Calculated properties

compound & symmetry & system & theory & ⟨v$_F$⟩ [×10⁵ m/s] \\
\hline
tetragonal AgPt$_5$Si & P4/mmm & relaxed using the r2SCAN functional & DFT (r2SCAN) & 6.15 \\
cubic Hg$_4$Pt & Im$\bar{3}$m & relaxed using the r2SCAN functional & LAK & 7.91 \\